Simulation summary

PET-OMAD-S (machine-learned potential) run on C4 Hf1 Zr4 (I4/m, No. 87) finished: bulk modulus = 174 GPa
MACE-MPA-0 (machine-learned potential) run on PbBi2O6 (P-31m), on the lattice of CaBi2O6 finished: bulk modulus = 115 GPa
PET-OMAD-S (machine-learned potential) run on Cu1 Lu1 S1 Se1 (C2/m, No. 12) finished: bulk modulus = 59 GPa
EAM (force field) run on Co2 Fe9 Pt1 (P4/mmm, No. 123) finished: bulk modulus = 198 GPa
r2SCAN run on B2 Ni5 Pd1 (Immm, No. 71) finished: bulk modulus = 217 GPa
PBEsol run on Sc6 Zn7 (R-3m, No. 166) finished: bulk modulus = 80 GPa
BEEF-vdW run on Sr2AlNbO6 (Fm-3m) finished: bulk modulus = 163 GPa
SevenNet-l3i5 (machine-learned potential) run on Ir3 Rh5 (P4/mmm, No. 123) finished: bulk modulus = 288 GPa